Calculations on an Al-for-Hf substitution adjacent to a W-for-Hf substitution (AlHf–WHf) in m-HfO2 (charge -2, spin 3/2, about C1 symmetry, nucleus: Hf with 7 O at 1.99 to 2.29 Å, 3.83 Å from the atom with the most spin) with r2SCAN on HSE06 geometries yield a Voronoi spin population of the atom of 0.034 electrons.
With r2SCAN on HSE06 geometries, we obtain for an Al-for-Si substitution adjacent to a B-for-C substitution (AlSi–BC) in 4H-SiC (space group P6_3mc, no. 186) (4H polytype, charge -1, spin 1/2, on the hexagonal site of Si and the quasi-cubic site of C, about Cs symmetry, nucleus: C with 3 Si at 1.85 to 1.86 Å and 1 Al at 1.96 Å, 3.27 Å from the atom with the most spin, mean of 2 alike) a Voronoi spin population of the atom of 0.044 electrons.